Relaxed structures from a DFT study of Mn on Ga's site at the perfect basal screw dislocation in GaN (P63mc)

They can include metastable forms and reference structures, such as a clean host or a free molecule. Learned potentials proposed many of the starting structures, and made any amorphous part.

The defect in the dipole's cell (Ga287MnN288, charge -2, net moment 4.7 μB), relaxed in r2SCAN:
576
Lattice="16.6421 -15.5336 1.5917 16.5744 15.5336 -1.592 0 0 12.7345" pbc="T T T"
N 23.266 7.442 -0.681
Ga 10.363 8.084 -0.63
N 12.206 7.447 -0.477
Ga 21.431 8.089 -0.513
N 21.434 10.043 -0.493
Ga 12.21 10.663 -0.489
N 21.426 4.874 -0.407
Ga 12.219 5.498 -0.419
N 17.736 7.457 -0.407
Ga 15.896 8.091 -0.399
N 15.899 10.04 -0.401
Ga 17.736 10.68 -0.395
Ga 21.406 2.918 -0.251
N 15.904 4.863 -0.315
Ga 17.74 5.507 -0.325
N 17.734 12.63 -0.32
Ga 15.893 13.267 -0.295
N 12.205 2.26 -0.185
N 17.724 2.273 -0.139
Ga 15.893 2.913 -0.148
N 15.926 -0.319 0.132
Ga 17.756 0.326 0.105
N 21.407 -0.329 0.167
Ga 12.24 0.315 0.179
N 3.861 2.274 0.21
Ga 29.732 2.902 0.219
N 17.767 -2.904 0.315
Ga 15.93 -2.269 0.295
Ga 23.229 0.316 0.253
N 12.246 -2.921 0.389
Ga 21.456 -2.275 0.396
N 10.431 -0.327 0.377
N 25.996 2.24 0.386
Ga 10.413 -2.271 0.534
Ga 23.305 -4.861 0.635
N 23.282 -2.923 0.587
Ga 7.61 2.9 0.561
N 7.613 4.85 0.61
Ga 26.049 5.479 0.646
N 10.405 -5.502 0.658
N 27.01 -5.502 0.932
Ga 6.7 -4.851 0.942
N 9.43 7.439 0.947
Ga 24.201 8.082 0.889
N 6.689 -2.896 0.966
Ga 27.022 -2.278 1.036
Ga 24.214 2.884 1.041
N 24.216 4.848 0.988
Ga 9.443 5.488 0.962
N 27.059 -0.381 1.126
N 20.498 7.46 1.093
Ga 13.134 8.084 1.124
N 13.139 10.028 1.11
Ga 20.503 10.678 1.115
N 28.862 -2.936 1.205
Ga 4.854 -2.272 1.177
N 9.394 2.245 1.243
N 13.147 4.857 1.197
Ga 20.502 5.508 1.187
N 14.975 7.45 1.192
Ga 18.66 8.094 1.178
N 18.662 10.044 1.187
Ga 14.972 10.676 1.192
Ga 6.646 0.349 1.317
N 18.662 4.87 1.272
Ga 14.982 5.501 1.263
N 14.976 12.624 1.281
Ga 18.657 13.267 1.28
N 4.838 -0.321 1.394
Ga 28.814 0.303 1.422
N 20.472 2.273 1.384
Ga 13.135 2.91 1.397
Ga 18.651 2.918 1.431
N 32.54 -0.318 1.463
Ga 1.147 0.328 1.486
N 14.969 2.269 1.459
N 15 -13.262 1.736
N 18.68 -0.316 1.722
Ga 15 0.321 1.708
Ga 20.512 0.333 1.73
Ga 18.679 -12.613 1.757
N 13.176 -0.325 1.786
N 28.802 2.258 1.8
Ga 4.795 2.924 1.841
N 18.698 -10.663 1.915
Ga 15.012 -10.035 1.929
N 15.008 -2.91 1.903
Ga 18.694 -2.266 1.898
N 24.176 -0.343 1.888
N 13.18 -10.678 2
Ga 20.535 -10.023 1.999
N 15.009 -8.082 1.996
Ga 18.696 -7.439 2.007
N 18.697 -5.489 1.995
Ga 15.009 -4.86 1.993
N 20.528 -2.903 1.996
Ga 13.17 -2.274 1.954
Ga 9.445 0.316 1.959
N 6.59 2.24 2.025
Ga 26.963 2.887 2.011
N 20.534 -8.076 2.092
Ga 13.167 -7.451 2.067
N 13.172 -5.501 2.077
Ga 20.54 -4.853 2.062
N 9.463 -8.094 2.243
N 9.463 -2.91 2.167
Ga 24.231 -2.246 2.182
N 26.996 4.855 2.195
Ga 6.664 5.488 2.19
Ga 24.237 -7.448 2.295
N 24.241 -5.498 2.254
Ga 9.472 -4.861 2.262
N 7.633 -5.495 2.511
Ga 26.077 -4.842 2.51
Ga 7.64 -2.259 2.547
N 23.266 7.447 2.501
N 26.063 -2.897 2.599
N 10.389 4.848 2.595
Ga 23.272 5.489 2.59
Ga 10.364 8.086 2.551
N 12.205 7.447 2.708
Ga 21.431 8.09 2.67
N 21.433 10.044 2.691
Ga 12.207 10.673 2.693
N 3.921 -2.903 2.768
Ga 29.773 -2.27 2.823
N 7.688 -0.316 2.756
Mn 26.021 0.327 2.821
N 23.213 2.258 2.76
Ga 10.377 2.905 2.832
N 21.426 4.877 2.777
Ga 12.219 5.499 2.765
N 17.737 7.457 2.777
Ga 15.897 8.091 2.784
N 15.899 10.04 2.782
Ga 17.736 10.681 2.788
Ga 21.414 2.922 2.935
N 15.904 4.864 2.869
Ga 17.741 5.507 2.859
N 17.734 12.631 2.864
Ga 15.893 13.268 2.889
N 29.784 -0.323 2.996
Ga 3.902 0.338 3.034
N 12.205 2.26 2.998
N 17.725 2.275 3.045
Ga 15.894 2.914 3.036
N 2.079 -0.317 3.051
Ga 31.601 0.321 3.071
N 17.757 -13.259 3.327
Ga 15.923 -12.62 3.341
N 15.928 -0.318 3.317
Ga 17.758 0.328 3.29
N 21.443 -0.312 3.373
Ga 12.24 0.315 3.362
Ga 23.274 0.349 3.397
N 3.86 2.274 3.393
Ga 29.736 2.908 3.398
N 15.939 -10.669 3.506
Ga 17.773 -10.026 3.512
N 17.768 -2.903 3.5
Ga 15.931 -2.268 3.478
N 21.464 -10.659 3.592
Ga 12.247 -10.039 3.615
N 17.772 -8.076 3.592
Ga 15.932 -7.444 3.586
N 15.935 -5.493 3.586
Ga 17.774 -4.853 3.577
N 12.246 -2.921 3.572
Ga 21.468 -2.261 3.584
N 10.431 -0.328 3.56
N 26.006 2.352 3.641
N 12.241 -8.084 3.667
Ga 21.467 -7.441 3.696
N 21.47 -5.491 3.67
Ga 12.243 -4.869 3.674
Ga 10.412 -2.271 3.717
Ga 7.61 2.9 3.744
Ga 10.397 -7.458 3.821
N 10.404 -5.502 3.841
Ga 23.311 -4.842 3.822
N 23.298 -2.893 3.787
N 7.613 4.851 3.793
Ga 26.05 5.477 3.831
N 23.302 -8.093 3.866
N 27.012 -5.5 4.113
Ga 6.7 -4.852 4.125
N 6.689 -2.896 4.149
Ga 9.443 5.49 4.145
N 9.431 7.441 4.129
Ga 24.202 8.08 4.073
Ga 27.024 -2.23 4.244
Ga 24.234 2.92 4.233
N 24.207 4.88 4.179
N 20.499 7.461 4.277
Ga 13.133 8.088 4.306
N 13.137 10.034 4.291
Ga 20.503 10.679 4.299
N 28.856 -2.922 4.388
Ga 4.854 -2.272 4.36
N 9.393 2.245 4.426
N 13.147 4.858 4.38
Ga 14.981 5.502 4.447
Ga 20.503 5.51 4.371
N 14.974 7.452 4.376
Ga 18.661 8.094 4.361
N 18.662 10.045 4.371
Ga 14.972 10.677 4.375
N 27.105 -0.326 4.495
Ga 6.645 0.349 4.5
N 18.663 4.873 4.457
N 14.976 12.624 4.465
Ga 18.657 13.268 4.464
N 4.838 -0.321 4.577
N 32.539 -0.316 4.646
Ga 28.864 0.322 4.629
N 14.969 2.27 4.642
N 20.472 2.279 4.568
Ga 13.135 2.911 4.58
Ga 18.651 2.921 4.614
Ga 1.148 0.328 4.668
N 15.002 -13.262 4.918
Ga 18.679 -12.613 4.94
N 18.686 -0.314 4.906
Ga 15 0.321 4.891
Ga 20.517 0.342 4.916
N 13.176 -0.325 4.969
N 28.828 2.277 4.992
Ga 4.795 2.924 5.024
N 18.699 -10.662 5.098
Ga 15.013 -10.032 5.111
N 15.009 -2.91 5.086
Ga 13.17 -2.274 5.137
Ga 18.696 -2.264 5.081
Ga 9.445 0.317 5.143
N 13.181 -10.671 5.183
Ga 20.535 -10.022 5.181
N 15.01 -8.08 5.179
Ga 13.169 -7.448 5.249
Ga 18.697 -7.438 5.19
N 18.699 -5.488 5.177
Ga 15.01 -4.859 5.176
Ga 20.542 -4.851 5.245
N 20.531 -2.9 5.178
N 24.305 -0.31 5.17
N 6.59 2.24 5.208
Ga 26.996 2.938 5.177
N 20.535 -8.073 5.274
N 13.173 -5.498 5.261
N 9.464 -8.091 5.428
N 24.242 -5.495 5.438
Ga 9.472 -4.861 5.446
N 9.463 -2.91 5.35
Ga 24.254 -2.249 5.387
N 27.004 4.885 5.399
Ga 6.664 5.488 5.373
Ga 24.236 -7.447 5.478
N 7.633 -5.495 5.695
Ga 26.081 -4.85 5.69
Ga 7.64 -2.259 5.73
N 23.265 7.453 5.69
Ga 10.364 8.084 5.735
N 26.069 -2.909 5.785
N 10.389 4.848 5.777
Ga 23.27 5.497 5.778
N 7.688 -0.315 5.94
N 23.204 2.252 5.944
Ga 12.219 5.499 5.948
N 12.206 7.448 5.89
Ga 21.43 8.093 5.855
N 21.433 10.046 5.875
Ga 12.207 10.673 5.876
N 3.921 -2.902 5.952
Ga 29.777 -2.264 6.006
Ga 26.081 0.331 5.997
Ga 10.377 2.905 6.015
N 21.427 4.88 5.964
Ga 17.74 5.508 6.042
N 17.736 7.458 5.96
Ga 15.896 8.092 5.967
N 15.899 10.041 5.966
Ga 17.737 10.68 5.972
N 17.735 12.63 6.048
Ga 21.411 2.926 6.121
N 15.904 4.864 6.052
Ga 15.894 13.267 6.073
N 2.079 -0.316 6.235
N 29.814 -0.32 6.202
Ga 3.902 0.338 6.217
N 12.205 2.26 6.181
N 17.724 2.275 6.227
Ga 15.893 2.915 6.219
Ga 31.621 0.325 6.265
N 17.759 -13.258 6.51
Ga 15.925 -12.619 6.523
N 15.928 -0.318 6.499
Ga 12.239 0.315 6.545
Ga 17.758 0.328 6.472
N 21.45 -0.317 6.554
Ga 23.266 0.352 6.612
N 3.861 2.274 6.577
Ga 29.752 2.915 6.584
N 15.94 -10.667 6.689
Ga 17.774 -10.026 6.695
N 17.768 -2.903 6.681
Ga 15.931 -2.268 6.661
N 10.43 -0.327 6.743
N 21.463 -10.659 6.774
Ga 12.258 -10.027 6.802
N 17.773 -8.075 6.775
Ga 15.932 -7.443 6.77
N 15.935 -5.492 6.769
Ga 17.774 -4.853 6.76
N 12.246 -2.92 6.756
Ga 21.467 -2.267 6.768
N 26.007 2.257 6.763
N 12.245 -8.076 6.851
Ga 21.467 -7.442 6.879
N 21.47 -5.49 6.853
Ga 12.243 -4.868 6.858
Ga 10.412 -2.271 6.9
Ga 7.61 2.899 6.927
N 23.302 -8.093 7.048
Ga 10.398 -7.455 7.004
N 10.405 -5.5 7.025
Ga 23.311 -4.845 7.007
N 23.299 -2.893 6.972
N 7.613 4.85 6.975
Ga 26.052 5.498 7.018
N 27.013 -5.501 7.297
Ga 6.7 -4.85 7.308
N 6.69 -2.895 7.333
Ga 9.443 5.488 7.328
N 9.43 7.439 7.312
Ga 24.2 8.088 7.26
Ga 27.018 -2.257 7.417
Ga 24.224 2.903 7.412
N 24.219 4.86 7.359
Ga 4.854 -2.272 7.544
N 20.498 7.462 7.461
Ga 13.133 8.088 7.489
Ga 18.66 8.095 7.545
N 13.137 10.034 7.474
Ga 20.503 10.679 7.483
N 28.853 -2.917 7.57
N 27.043 -0.319 7.605
N 9.393 2.245 7.61
N 13.147 4.857 7.563
N 18.662 4.872 7.64
Ga 14.981 5.503 7.63
Ga 20.501 5.512 7.556
N 14.974 7.452 7.559
N 18.662 10.045 7.555
Ga 14.972 10.677 7.559
N 14.974 12.624 7.648
Ga 18.658 13.267 7.648
Ga 6.646 0.349 7.684
N 20.468 2.276 7.749
N 4.838 -0.321 7.76
N 32.548 -0.318 7.838
Ga 28.851 0.318 7.795
N 14.968 2.27 7.825
Ga 13.135 2.91 7.763
Ga 18.648 2.921 7.797
Ga 1.153 0.328 7.856
N 15.014 -13.259 8.106
Ga 18.68 -12.613 8.124
N 18.685 -0.315 8.087
Ga 14.998 0.321 8.073
Ga 20.515 0.338 8.098
N 13.175 -0.325 8.152
N 28.818 2.266 8.166
Ga 4.795 2.923 8.208
N 18.698 -10.662 8.281
Ga 15.019 -10.031 8.297
N 15.008 -2.91 8.269
Ga 13.17 -2.274 8.32
Ga 18.694 -2.266 8.264
Ga 9.445 0.316 8.326
Ga 26.987 2.907 8.344
N 13.187 -10.668 8.37
Ga 20.535 -10.023 8.365
N 15.012 -8.079 8.363
Ga 13.17 -7.447 8.436
Ga 18.696 -7.439 8.373
N 13.173 -5.498 8.446
N 18.698 -5.489 8.361
Ga 15.01 -4.859 8.36
Ga 20.54 -4.854 8.428
N 20.528 -2.903 8.36
N 24.29 -0.311 8.364
N 6.59 2.24 8.392
N 20.535 -8.075 8.456
N 9.463 -2.909 8.534
N 9.462 -8.082 8.615
N 24.242 -5.498 8.622
Ga 9.472 -4.859 8.63
Ga 24.248 -2.253 8.576
N 26.997 4.855 8.568
Ga 6.664 5.485 8.556
Ga 24.236 -7.45 8.661
N 7.633 -5.49 8.88
Ga 26.079 -4.855 8.875
Ga 7.64 -2.259 8.914
N 23.266 7.445 8.872
Ga 10.365 8.08 8.918
N 26.068 -2.91 8.964
N 10.389 4.848 8.961
Ga 23.272 5.487 8.959
Ga 21.431 8.09 9.038
N 3.922 -2.902 9.136
N 7.688 -0.315 9.124
N 23.199 2.243 9.125
N 21.427 4.876 9.145
Ga 12.219 5.498 9.131
N 12.207 7.446 9.073
N 17.736 7.458 9.144
N 15.899 10.04 9.149
N 21.434 10.044 9.058
Ga 12.207 10.669 9.061
Ga 29.774 -2.269 9.192
Ga 26.05 0.319 9.185
Ga 10.377 2.904 9.199
N 15.903 4.864 9.235
Ga 17.739 5.508 9.226
Ga 15.896 8.091 9.151
Ga 17.737 10.68 9.155
N 17.735 12.63 9.231
Ga 21.406 2.922 9.303
Ga 15.894 13.267 9.257
N 2.083 -0.317 9.421
N 29.788 -0.323 9.372
Ga 3.905 0.338 9.402
Ga 31.608 0.321 9.445
N 12.205 2.26 9.365
N 17.721 2.274 9.41
Ga 15.892 2.914 9.402
N 17.762 -13.259 9.696
Ga 15.929 -12.618 9.712
N 15.924 -0.319 9.681
N 21.44 -0.322 9.736
Ga 12.24 0.315 9.729
Ga 17.753 0.327 9.652
Ga 15.929 -2.269 9.844
Ga 23.254 0.343 9.814
N 3.862 2.274 9.762
Ga 29.741 2.907 9.768
N 15.942 -10.668 9.876
Ga 17.776 -10.026 9.88
Ga 17.773 -4.855 9.944
N 12.246 -2.92 9.94
N 17.766 -2.905 9.863
N 10.43 -0.327 9.927
N 25.998 2.249 9.93
N 21.463 -10.66 9.958
Ga 12.253 -10.036 9.984
N 12.241 -8.083 10.035
N 17.773 -8.076 9.959
Ga 15.933 -7.444 9.955
N 15.934 -5.493 9.953
N 21.467 -5.495 10.036
Ga 12.244 -4.867 10.043
Ga 21.46 -2.272 9.952
Ga 21.466 -7.445 10.063
Ga 10.412 -2.271 10.084
Ga 7.61 2.9 10.111
N 23.301 -8.097 10.23
Ga 10.399 -7.452 10.19
N 10.405 -5.498 10.21
Ga 23.308 -4.852 10.191
N 23.292 -2.902 10.151
N 7.613 4.85 10.16
Ga 26.05 5.483 10.197
Ga 24.201 8.082 10.442
N 27.013 -5.506 10.479
Ga 6.7 -4.849 10.493
N 6.69 -2.895 10.517
N 24.217 4.852 10.541
Ga 9.444 5.487 10.513
N 9.431 7.438 10.497
Ga 27.015 -2.268 10.602
Ga 24.213 2.895 10.597
N 20.498 7.46 10.644
Ga 4.854 -2.272 10.728
N 13.147 4.857 10.748
Ga 20.501 5.509 10.739
N 14.975 7.451 10.743
Ga 13.133 8.084 10.673
Ga 18.66 8.094 10.729
N 13.138 10.029 10.656
N 18.662 10.044 10.738
Ga 14.972 10.676 10.743
Ga 20.503 10.678 10.667
N 28.852 -2.921 10.755
N 27.031 -0.33 10.751
N 9.394 2.245 10.794
N 18.661 4.872 10.823
Ga 14.981 5.501 10.814
N 14.976 12.622 10.831
Ga 18.657 13.267 10.831
N 4.839 -0.321 10.945
Ga 6.646 0.349 10.868
N 20.464 2.273 10.931
Ga 13.135 2.91 10.948
N 32.543 -0.318 11.015
Ga 1.15 0.328 11.038
Ga 28.837 0.309 10.982
N 14.969 2.269 11.009
Ga 18.646 2.92 10.98
N 15.005 -13.263 11.288
Ga 18.681 -12.613 11.309
N 13.176 -0.325 11.336
N 18.672 -0.318 11.266
Ga 15 0.321 11.257
Ga 20.499 0.334 11.277
N 28.808 2.258 11.348
Ga 18.69 -2.267 11.447
Ga 4.796 2.924 11.393
N 18.699 -10.662 11.467
Ga 15.015 -10.033 11.48
Ga 20.536 -10.024 11.549
N 15.01 -8.081 11.547
N 18.695 -5.492 11.544
Ga 15.009 -4.86 11.544
N 15.008 -2.911 11.454
N 20.521 -2.91 11.54
Ga 13.17 -2.274 11.505
N 24.278 -0.32 11.529
Ga 9.445 0.317 11.51
Ga 26.977 2.896 11.532
N 13.182 -10.675 11.552
N 20.534 -8.077 11.641
Ga 13.168 -7.451 11.619
Ga 18.695 -7.441 11.558
N 13.172 -5.501 11.629
Ga 20.537 -4.859 11.612
N 6.591 2.24 11.576
N 9.463 -2.909 11.718
N 26.994 4.847 11.748
Ga 6.664 5.486 11.742
N 9.463 -8.093 11.795
Ga 24.235 -7.457 11.844
N 24.239 -5.509 11.802
Ga 9.472 -4.86 11.814
Ga 24.242 -2.263 11.756
N 7.633 -5.495 12.063
Ga 26.075 -4.865 12.056
N 26.059 -2.927 12.138
Ga 7.64 -2.258 12.098
N 10.389 4.847 12.146
Ga 23.272 5.484 12.143
N 3.921 -2.903 12.32
N 7.689 -0.315 12.308
N 23.195 2.233 12.303
Ga 29.775 -2.27 12.379
Ga 26.043 0.293 12.373
Ga 10.377 2.904 12.383
N 29.796 -0.325 12.547
N 2.079 -0.317 12.604
Ga 3.902 0.338 12.586
Ga 31.606 0.321 12.625
N 17.758 -13.259 12.879
Ga 15.924 -12.62 12.894
N 15.94 -10.669 13.058
N 21.463 -10.659 13.143
Ga 17.774 -10.027 13.064
N 17.772 -8.077 13.144
Ga 15.931 -7.445 13.138
N 15.934 -5.494 13.137
Ga 17.773 -4.855 13.128
Ga 12.25 -10.042 13.168
N 12.24 -8.087 13.218
Ga 21.464 -7.447 13.248
N 21.462 -5.499 13.221
Ga 12.243 -4.869 13.226
N 23.301 -8.095 13.417
Ga 10.397 -7.457 13.373
